{"formula": "TiMoRh3Co3", "sg": "P4mm", "case": "+1.6% biaxial strain in the (001) plane, other dimensions held", "xc": "PET-OMat-S (machine-learned potential)", "energy relative to the unstrained cell [meV/atom]": 9.554, "mean in-plane stress, positive in tension [GPa]": 7.147}
{"formula": "Sn2WNbS8", "sg": "Cm, #8", "case": "uniaxially strained by +3% along [100]", "xc": "optB88-vdW", "density of states within about 0.4 eV of the Fermi level [states/eV per atom]": 0.364}